Computed values

[r2SCAN on r2SCAN+rVV10 geometries] bare (110)-oriented molybdenum surface, O atom (bonded to C, and to Mo of the surface) of intact adsorbed benzaldehyde, at a coverage of 0.89/nm²: ground-state Bader charge of O = -1.12 e, Bader atomic charge q(O) in the core-hole final state, hole charge counted = -0.72 e, adsorbate's uptake of Bader electrons in response to core ionisation (overstates the charge transfer) = 0.71
[optB88-vdW//rev-vdW-DF2] CH2OH* → CH2* + OH* on Ir(211) (remark: not checked against measurements): ΔE_rxn (species adsorbed separately) = -0.85 eV
[PBE0-D3(BJ)//ωB97X-D3(BJ)] the gas-phase ligand exchange Ni(tmeda)Cl2 + Si2H6 → NiH(tmeda)Cl + SiH3SiH2Cl, tmeda: tetramethylethylenediamine (remark: not checked against measurements; a ground state's spin is unsure): heat of reaction ΔH at 298 K = 84.0 kJ mol⁻¹
[ωB97M-V without VV10//ωB97X-D3(BJ)] gaseous GeMe2I, name: iododimethylgermanium (remark: not checked against measurements): static isotropic electronic polarizability α_iso = 14.6 Å3
[HSE06 on r2SCAN geometries] amorphous InGaZnO4 of low density (4.75 g/cm³), O atom (bonded to 1 In and 2 Ga at 1.84 to 2.11 Å) (the higher in coupling of 2 such), defect-free, quenched sample 5 (remark: such values missed their lab check; a learned potential made the glass): ¹⁷O quadrupolar coupling constant C_Q = 5.63 MHz
[ωB97X-D3(BJ)] gaseous Ir(NH2)3⁺, doublet, cation of: triamidoiridium: Ir–N interatomic distance (central atom to ligand) = 1.844 Å, N–Ir–N interatomic angle = 120 degrees
[rev-vdW-DF2//r2SCAN+rVV10] H-covered Si(001)-2×1, reaction SiCl2(g) + H* → SiHCl2* (insertion in a surface bond) at a surface Si atom, 2.36 nm² cell (remark: not checked against measurements): E_ads of the unreacted molecule (negative = bound) = -0.56 eV, energy change on going from the separated reactants to the product = -1.74 eV
[RPBE//rev-vdW-DF2] CH2OH* → CH2* + OH* on Ru(0001): barrier height from the adsorbed reactant to the transition state = 0.55 eV
[HSE06 on r2SCAN geometries] amorphous multicomponent oxide with In, Ga and Zn cations in a mole ratio of 5:1:3, O atom (bonded to 2 In and 2 Zn at 1.99 to 2.20 Å), defect-free quenched configuration #3 (remark: such values missed their lab check; a learned potential made the glass): ¹⁷O quadrupolar coupling constant C_Q = -1.73 MHz
[rev-vdW-DF2//r2SCAN+rVV10] amorphous WO3 with an OH density of 4.1 nm⁻², as a model of native W oxide, reaction [C2H3O2]* + HfCl4 → Cl* + [C2H3O2]HfCl3 at a full inhibitor layer of acetic acid (bound by AcOH + OH* → C2H3O2* + H2O; 3.4 per nm²), less one molecule per cell,, surface cell area 1.46 nm² (remark: not checked against measurements; in the adsorbed product the ligand only bridges to the surface; one patch of a glass that a learned potential made): reaction energy before product desorption, relative to the separated reactants = -0.12 eV
[r2SCAN+rVV10] β-Si3N4(0001) with a NH2 coverage of 6.0 nm⁻² and a NH coverage of 6.0 nm⁻², etch step (*N)2(*NH)Si(NH2) + HCl(g) → (*N)2(*NH)SiCl + NH3(g) (HCl replacing NH2), 1.50 nm² supercell: length of the newly formed Si-Cl bond in the product = 2.11 Å
[r2SCAN meta-GGA] Si substituting for Ti at the coincidence interface of C54 TiSi2(001) with Ru(0001), substituting on the most compressed Ti site, one antisite atom per 0.79 nm², matched at 1:3 surface cells, rotated by 29.9°, Ru strained by 2% and 1.4%, with a the shortest axis and c the longest (remark: not checked against measurements; an idealized interface, with no sites tried inside the Ru): segregation energy relative to a substitutional site in bulk TiSi2 (negative = favorable segregation) = -2.65 eV
[HSE06 hybrid DFT] corundum (aluminum(III) oxide), Mg_Al, charge-state-specific ground-state geometry (remark: the supercell may bias an open shell's anisotropy; not checked against measurements): strain derivative of the formation energy in charge state 0 under tensile biaxial strain in the (001) plane = -158 meV/%, strain sensitivity of the defect formation energy under [100] uniaxial tensile stress, signed minimum over orientations (q = 0) = -61 meV/%, maximum ∂E_form/∂ε over orientations, uniaxial tension along [100] with lateral relaxation, charge state 0 = -53 meV/%
[r2SCAN on r2SCAN+rVV10 geometries] bare (110)-oriented tungsten surface, C atom (in CH3; bonded to 3 H, and to 3 W of the surface; one of 2 alike) of reacted InMe3 (split into CH3In (on W) and 2 × CH3 (on W)), at a coverage of 0.88/nm² (remark: other products may be lower): ground-state Bader charge of C = -0.68 e, Bader atomic charge q(C) in the core-hole final state, hole charge counted = -1.31 e, adsorbate's uptake of Bader electrons in response to core ionisation (overstates the charge transfer) = 0.62
[r2SCAN+rVV10] pseudomorphic Au on Ag(110), 2 monolayers: electron work function = 4.96 eV, d_min(first layer–Ag_sub) = 2.91 Å, q_Bader per atom (first layer) = -0.12 e, unsigned Hirshfeld spin moment per atom in the outermost layer = 0.00 μB, d-band center of the top layer relative to the Fermi level = -3.53 eV
[r2SCAN meta-GGA] amorphous Ga2O3, O atom (bonded to 4 Ga; to 3 Ga without the defect; 3.08 Å from the defect) at an O vacancy (charge 0; the missing O was bonded to 4 Ga; nearest metals Ga at 1.4 Å, Ga at 2.0 Å, Ga at 2.1 Å, Ga at 2.2 Å and Ga at 3.4 Å) (remark: not checked against measurements; a learned potential made the glass; with the core hole its sign may differ): initial-state ΔBE(O 1s) vs. the O mean in the defect-free film = -0.04 eV, O 1s binding energy shift in the initial-state approximation, relative to the same atom without the defect = -0.45 eV